{"formula": "Mg₄Rh₃Pt", "sg": "#139", "xc": "DFT-r2SCAN", "interband ε2 (0.5 eV)": 41, "interband ε2 (0.75 eV)": 26, "interband ε2 (1 eV)": 16, "interband ε2 (1.25 eV)": 13, "interband ε2 (1.5 eV)": 15, "interband ε2 (2 eV)": 15}
{"formula": "HfCuSi", "sg": "#62", "xc": "DFT-r2SCAN", "electrons per atom (filled shells, Hf 5d)": 3.3, "band centre from the Fermi level (filled shells, Hf 5d) [eV]": -2.65, "electrons per atom (filled shells, Cu 3d)": 9.6, "band centre from the Fermi level (filled shells, Cu 3d) [eV]": -4.07, "electrons per atom (filled shells, Si 3p)": 3.3, "band centre from the Fermi level (filled shells, Si 3p) [eV]": -3.71}